With r²SCAN+rVV10, we obtain for Ge50Se24As17Te9 glass (remark: a learned potential made the glass; its conductivities tend to be high) a minimum thermal conductivity κ_min at room temperature from the Cahill model of 0.39 W/mK, a Cahill-Pohl minimum thermal conductivity at high temperature of 0.41 W/mK, a speed of sound (longitudinal) of 3.06 km/s and a transverse speed of sound of 1.71 km/s.

With r²SCAN+rVV10, we obtain for amorphous Sb36Ge31Se33 (remark: a learned potential made the glass; its conductivities tend to be high) a minimum thermal conductivity κ_min at room temperature from the Cahill model of 0.34 W/mK, a Cahill-Pohl minimum thermal conductivity at high temperature of 0.34 W/mK, a speed of sound (longitudinal) of 2.73 km/s and a transverse speed of sound of 1.53 km/s.

Calculations on Nb2O5-TiO2-Al2O3-SiO2 glass (molar ratio 48.8:31.5:8.7:11) with r²SCAN+rVV10 (remark: a learned potential made the glass) yield a minimum thermal conductivity κ_min at room temperature from the Cahill model of 0.95 W/mK, a Cahill-Pohl minimum thermal conductivity at high temperature of 1.1 W/mK, a speed of sound (longitudinal) of 5.13 km/s and a transverse speed of sound of 2.86 km/s.

Calculations on Te38As32Ge30 glass with r²SCAN+rVV10 (remark: a learned potential made the glass; its conductivities tend to be high) yield a minimum thermal conductivity κ_min at room temperature from the Cahill model of 0.31 W/mK, a Cahill-Pohl minimum thermal conductivity at high temperature of 0.31 W/mK, a speed of sound (longitudinal) of 2.59 km/s and a transverse speed of sound of 1.42 km/s.

With r²SCAN+rVV10, we obtain for In2O3-Ga2O3-ZnO glass (23 mol% ZnO and 14.2 mol% Ga2O3, balance In2O3) (remark: a learned potential made the glass) a minimum thermal conductivity κ_min at room temperature from the Cahill model of 0.93 W/mK, a Cahill-Pohl minimum thermal conductivity at high temperature of 1.0 W/mK, a speed of sound (longitudinal) of 5.11 km/s and a transverse speed of sound of 2.54 km/s.

With r²SCAN+rVV10, we obtain for S85Ge15 glass (remark: a learned potential made the glass; its conductivities tend to be high) a minimum thermal conductivity κ_min at room temperature from the Cahill model of 0.31 W/mK, a Cahill-Pohl minimum thermal conductivity at high temperature of 0.31 W/mK, a speed of sound (longitudinal) of 2.44 km/s and a transverse speed of sound of 1.32 km/s.

Calculations on Hf0.5Al0.39Si0.11O1.47N0.22 glass with r²SCAN+rVV10 (remark: a learned potential made the glass) yield a minimum thermal conductivity κ_min at room temperature from the Cahill model of 1.1 W/mK, a Cahill-Pohl minimum thermal conductivity at high temperature of 1.3 W/mK, a speed of sound (longitudinal) of 5.69 km/s and a transverse speed of sound of 3.01 km/s.

With r²SCAN+rVV10, we obtain for Ge20Te80 glass (remark: a learned potential made the glass; its conductivities tend to be high) a minimum thermal conductivity κ_min at room temperature from the Cahill model of 0.23 W/mK, a Cahill-Pohl minimum thermal conductivity at high temperature of 0.23 W/mK, a speed of sound (longitudinal) of 2.14 km/s and a transverse speed of sound of 1.15 km/s.

Calculations on amorphous As23S77 with r²SCAN+rVV10 (remark: a learned potential made the glass; its conductivities tend to be high) yield a minimum thermal conductivity κ_min at room temperature from the Cahill model of 0.32 W/mK, a Cahill-Pohl minimum thermal conductivity at high temperature of 0.32 W/mK, a speed of sound (longitudinal) of 2.52 km/s and a transverse speed of sound of 1.34 km/s.

With r²SCAN+rVV10, we obtain for Se51As22Ge21S6 glass (remark: a learned potential made the glass; its conductivities tend to be high) a minimum thermal conductivity κ_min at room temperature from the Cahill model of 0.28 W/mK, a Cahill-Pohl minimum thermal conductivity at high temperature of 0.29 W/mK, a speed of sound (longitudinal) of 2.36 km/s and a transverse speed of sound of 1.27 km/s.

Calculations on Te55Se32Ge13 glass with r²SCAN+rVV10 (remark: a learned potential made the glass; its conductivities tend to be high) yield a minimum thermal conductivity κ_min at room temperature from the Cahill model of 0.23 W/mK, a Cahill-Pohl minimum thermal conductivity at high temperature of 0.23 W/mK, a speed of sound (longitudinal) of 2.09 km/s and a transverse speed of sound of 1.12 km/s.

With r²SCAN+rVV10, we obtain for S53Sb22Se13Ge12 glass (remark: a learned potential made the glass; its conductivities tend to be high) a minimum thermal conductivity κ_min at room temperature from the Cahill model of 0.31 W/mK, a Cahill-Pohl minimum thermal conductivity at high temperature of 0.31 W/mK, a speed of sound (longitudinal) of 2.50 km/s and a transverse speed of sound of 1.36 km/s.

Calculations on La2O3-Nb2O5 glass (molar ratio 58:42) with r²SCAN+rVV10 (remark: a learned potential made the glass) yield a minimum thermal conductivity κ_min at room temperature from the Cahill model of 0.74 W/mK, a Cahill-Pohl minimum thermal conductivity at high temperature of 0.80 W/mK, a speed of sound (longitudinal) of 4.41 km/s and a transverse speed of sound of 2.19 km/s.

With r²SCAN+rVV10, we obtain for Te60S32Ge8 glass (remark: a learned potential made the glass; its conductivities tend to be high) a minimum thermal conductivity κ_min at room temperature from the Cahill model of 0.25 W/mK, a Cahill-Pohl minimum thermal conductivity at high temperature of 0.25 W/mK, a speed of sound (longitudinal) of 2.24 km/s and a transverse speed of sound of 1.20 km/s.

Calculations on Si0.53Al0.47O0.9N0.58 glass with r²SCAN+rVV10 (remark: a learned potential made the glass) yield a minimum thermal conductivity κ_min at room temperature from the Cahill model of 1.5 W/mK, a Cahill-Pohl minimum thermal conductivity at high temperature of 2.0 W/mK, a speed of sound (longitudinal) of 8.45 km/s and a transverse speed of sound of 4.80 km/s.

With r²SCAN+rVV10, we obtain for Si0.7Y0.3O1.11N0.5 glass (remark: a learned potential made the glass) a minimum thermal conductivity κ_min at room temperature from the Cahill model of 1.2 W/mK, a Cahill-Pohl minimum thermal conductivity at high temperature of 1.4 W/mK, a speed of sound (longitudinal) of 6.52 km/s and a transverse speed of sound of 3.57 km/s.